DFT (r2SCAN) gives L12 ScPd3 a vibrational free energy (50 K) of 27 meV/atom, a vibrational free energy (100 K) of 22 meV/atom, a vibrational free energy (200 K) of 2 meV/atom, a vibrational free energy (298 K) of -30 meV/atom, a vibrational free energy (600 K) of -172 meV/atom and a vibrational free energy (1000 K) of -419 meV/atom.
DFT (r2SCAN) gives vanthoffite Na6Mg(SO4)4 a rms displacement at 298 K (Na, a) of 0.140 Å, a rms displacement at 298 K (Na, b) of 0.124 Å, a rms displacement at 298 K (Na, c) of 0.145 Å, a rms displacement at 298 K (Mg, a) of 0.098 Å, a rms displacement at 298 K (Mg, b) of 0.086 Å and a rms displacement at 298 K (Mg, c) of 0.092 Å.
r²SCAN+U gives RbCr3O8 (C2/m) a volume of 15.6 Å³/atom.
r²SCAN+U predicts that Na2CoGeO4 (Pmn21) (300 K) has a median speed (heat carriers along the best direction) of 2.6 km/s and a median lifetime (heat carriers along the best direction) of 13 ps.
DFT (r2SCAN) gives durangite (NaAl(AsO4)F) (remark: without LO-TO splitting) a top optical phonon of 919 cm-1.
DFT (r2SCAN) gives Ca3Al2As4 (C2/c) (at 300 K) a frequency below which heat is carried in 100 nm grains (50%) of 62 cm-1 and a frequency below which heat is carried in 100 nm grains (90%) of 177 cm-1.
DFT (r2SCAN) gives SrZnO2 (P3121) a rms displacement along one axis at 0 K (Sr) of 0.045 Å, a rms displacement along one axis at 0 K (Zn) of 0.043 Å and a rms displacement along one axis at 0 K (O) of 0.063 Å.
DFT (r2SCAN) gives L12 Pt3Ag (300 K) a median free path (heat carriers) of 12 nm, a median speed (heat carriers) of 1.7 km/s and a median lifetime (heat carriers) of 5.8 ps.
DFT (r2SCAN) predicts that AgIrS2 (P21/m) (300 K) has a lattice thermal conductivity within one 100 nm grain (a) of 9.5 W/(m K), a lattice thermal conductivity within one 100 nm grain (b) of 10 W/(m K) and a lattice thermal conductivity within one 100 nm grain (c) of 5.6 W/(m K).
DFT (r2SCAN) predicts that half-Heusler LuNiSb (F-43m) has an electronic permittivity of 16.8, an ionic permittivity of 2.91, a refractive index of 4.09, a birefringence of 0.000, a reflectance below the gap of 0.369 and an electronic polarisability of 12.1 Å³ per formula unit.
r²SCAN+U gives CrNbO4 (chromium niobate) (I41md) a mean on site force constant (Cr) of 330 N/m, a mean on site force constant (Nb) of 412 N/m and a mean on site force constant (O) of 226 N/m.
r²SCAN+U gives A-site-ordered spinel LiFeCr4O8 (300 K) a cubic forces at classical thermal displacements percent of harmonic of 15, a four phonon percent of heat carrying phonons scattering of 4 and a tunnelling percent of conductivity of 1.